First-principles data

UICl2 [Cmcm, no. 63] by r2SCAN+rVV10 => occupied Cl 3p band center relative to the valence band maximum -4.90 eV
CdAc6Ge2S14 [P3, no. 143] by r2SCAN+rVV10 => occupied Ge 4s band center relative to the valence band maximum -9.74 eV, Ge 4p orbital occupancy per atom 2.2, S 3p orbital occupancy per atom 4.6, occupied S 3p band center relative to the valence band maximum -1.83 eV